First-principles data

Q: What does DFT (r2SCAN) give for the (10-12) surface of Ce3Bi2S (space group P-3m1)?
A: The work function is 3.21 eV.

Q: What does DFT (r2SCAN) give for Y5Mo2O12 (space group C2/m)?
A: The bulk modulus is 171 GPa.

Task: estimate the HSEsol result for rhombohedral Y6WO12 (space group R-3, #148).
Answer: energy of formation -3.55 eV per atom
In the lab, it shows a formation enthalpy of -6694 kJ/mol.

Q: What does DFT (r2SCAN) give for Zr4Co4Ge7 (space group I4/mmm)?
A: The net moment is 0.00 μB per atom.